DFT results

c-boron nitride, Al-on-B substitution (AlB), uncharged by PBEsol → distance from Al to N (the 4 nearest N) 1.75 Å, stretching force constant between Al and N (the 4 nearest N) 22.4 eV/Å²